Computed values

HSE06 predicts that Hf2ON2 [C2/m] has a theoretical band gap of 3.31 eV.